Simulation summary

We ran transition-state theory on optB88-vdW//r2SCAN+rVV10 (no better than guessing on published processes) on the initial uptake of (cyclopentadienyl)tris(dimethylamido)hafnium after the inhibitor methanesulfonic acid (100 Pa; a layer with a one-molecule gap in each cell wherever it stays) on pair of bare Cu(111) and, as its reference, amorphous SiO2 with 4.1 OH/nm² (precursor pressure of 10 Pa) (remark: r2SCAN+rVV10 missed its lab check on sticking probabilities; first steps on ideal surfaces, not a film's selectivity; one patch of a glass that a learned potential made; the slab has a lower form; this approach missed its lab check on selectivity; uptake on Cu(111) is rough; uptake on SiO2 is rough) and found that its log10 of the ratio of the uptake rate on Cu(111) to that on SiO2 at 150 °C is 3.0 and its log10 of the ratio of the uptake rate on Cu(111) to that on SiO2 at 250 °C is 3.0.